At the optPBE-vdW level, Pt3Hf2 (Fmmm) shows a DOS near EF (about ±0.4 eV) of 0.474 states/eV per atom.

According to r²SCAN, substitutional sulfur on the fluorine site in PdNF (P-1) (1 out of 12) has a DOS near EF (about ±0.4 eV) of 0.265 states/eV per atom.

According to r2SCAN+rVV10, substitutional palladium on the ruthenium site in RuV5Ge2 (P-4m2) (1 out of 4) has a DOS near EF (about ±0.4 eV) of 0.614 states/eV per atom.

According to HSE06, In substituting for Al (5-fold site) in La2CuGa4Al3 (C222) (1 in 9) has a DOS near EF (about ±0.4 eV) of 0.240 states/eV per atom.

At the LDA (VWN) level, substitutional palladium on the copper site in Al3CuNb2 (P63/mmc) (25% Pd substitution) shows a DOS near EF (about ±0.4 eV) of 0.394 states/eV per atom.

According to r2SCAN-L, substitutional gallium on the indium site (next to 4 In and 8 Ti) in In3Ti5 (Cmmm) (1 out of 12) has a DOS near EF (about ±0.4 eV) of 1.201 states/eV per atom.

At the HSE06 level, a neutral Mo vacancy (site 4 of 4) in TaMo7 (P4/mmm) (32-atom cell) shows a DOS near EF (about ±0.4 eV) of 0.450 states/eV per atom.

At the WC level, Al2Au4Mn (I4/mmm) shows a DOS near EF (about ±0.4 eV) of 0.412 states/eV per atom and a maximum site-projected spin moment of 3.490 Bohr magnetons.

At the r²SCAN level, substitutional mercury on the aluminum site (site 4 of 6) in Al6Ni4PtIr (P1) (1 out of 18) shows a DOS near EF (about ±0.4 eV) of 0.375 states/eV per atom.

At the TM level, the neutral selenium self-interstitial in TaHfSe (P4/nmm) (periodic cell with 24 atoms) shows a DOS near EF (about ±0.4 eV) of 0.350 states/eV per atom.

According to LDA, AgV2S4 (Imm2) has a DOS near EF (about ±0.4 eV) of 0.604 states/eV per atom.

According to HSE06, RuCs2Cl2Br4 (I4/mmm) has a DOS near EF (about ±0.4 eV) of 0.005 states/eV per atom and a maximum site-projected spin moment of 1.552 Bohr magnetons.

At the HSE06 level, substitutional hafnium on the scandium site (8-fold site) in Ni2CoIrSc4 (R-3m) (1 out of 16) shows a DOS near EF (about ±0.4 eV) of 0.484 states/eV per atom.

According to r2SCAN+rVV10, a neutral Mg vacancy (next to 12 Co, 1 Mg and 3 Nb) in Mg3NbCo8 (P3m1) (36-atom cell) has a DOS near EF (about ±0.4 eV) of 0.820 states/eV per atom, a near-EF spin polarization of -46.53 % and a maximum site-projected spin moment of 1.859 Bohr magnetons.

According to r²SCAN, substitutional zinc on the titanium site in β-AuTi3 (Pm-3n) (1 out of 24) (remark: doubtful: the average over energy may be far from the value at the Fermi level itself, and can even change the other way) has a DOS near EF (about ±0.4 eV) of 1.012 states/eV per atom.

According to AM05, A15 W3Si has a DOS near EF (about ±0.4 eV) of 0.430 states/eV per atom.

At the PBEsol level, Pt5CoSc3La6 (Cmmm) (near configuration) shows a DOS near EF (about ±0.4 eV) of 0.988 states/eV per atom and a pair association energy (negative favors association) of 0.038 eV.

According to PBEsol, the neutral sulfur self-interstitial in Sc6Se5S (C2/m) (periodic cell with 36 atoms) has a DOS near EF (about ±0.4 eV) of 0.436 states/eV per atom.

According to BEEF-vdW, Al5Mo (R-3c) has a DOS near EF (about ±0.4 eV) of 0.273 states/eV per atom.

According to HSE06, a neutral hydrogen interstitial defect in Au4Ta (C2/m) (periodic cell with 30 atoms) has a DOS near EF (about ±0.4 eV) of 0.450 states/eV per atom.

According to LAK, rock-salt CdTe (Fm-3m) has a DOS near EF (about ±0.4 eV) of 0.489 states/eV per atom.

According to r2SCAN+rVV10, ZnCu3Y4 (P4/mmm) has a DOS near EF (about ±0.4 eV) of 0.640 states/eV per atom.

According to PBEsol, P substituting for N (site 3 of 3) in Ti7C2N5 (R-3m) (20% P) has a DOS near EF (about ±0.4 eV) of 0.413 states/eV per atom.

According to HSE03, a neutral magnesium vacancy defect (site 2 of 2) in In6Mg6Sr (C2/m) (periodic cell with 26 atoms) has a DOS near EF (about ±0.4 eV) of 0.388 states/eV per atom.